DFT results

According to RPBE, an isolated Sn adatom at the A-type step (square microfacet) of Hf(0001) (remark: the slab's magnetism may be an artefact) has an energy at the step's foot relative to the terrace of -0.555 eV. According to r2SCAN+rVV10, a lone Pd adatom on stepped Ru(0001) at the B step (triangular microfacet) (remark: the program warned about an electronic state; the slab's magnetism may be an artefact) has an energy at the step's foot relative to the terrace of -0.676 eV. At the RPBE level, an isolated Co adatom at the A-type step (square microfacet) of Os(0001) shows an energy at the step's foot relative to the terrace of -1.007 eV. At the PBEsol level, a single Mg adatom at a close-packed step of Nb(110) shows an energy at the step's foot relative to the terrace of -0.581 eV.